Calculated properties

DFT-r2SCAN predicts that Si at the fcc Cu Σ13 (431)[$\bar{1}$11] symmetric tilt boundary (lowest-energy site, one solute atom per 0.98 nm²) has a smallest Si-Cu spacing around the Si solute of 2.25 Å, a Bader charge on the Si solute atom of 0.23 e and a Voronoi volume of the Si solute of 11.0 Å³.